Q: What does PBEsol (partly with r2SCAN force constants) + T-matrix give for Pt_C in carbon (Fd-3m, #227) (q = +2) (remark: not checked against measurements; from a small supercell, whose images affect the defect strongly)?
A: The frequency of resonant phonon scattering is 4.6 THz.

Task: estimate the optB88-vdW//rev-vdW-DF2 result for the step from cyclo[C(CH2)CCCCHCH]* and O* (initial state) to cyclo[C(CH)CCCCHCH]* and OH* (final state) on the Ru(10-15) facet (remark: the same calculation in rev-vdW-DF2 missed its lab check).
Answer: activation energy relative to the separately adsorbed reactants 1.54 eV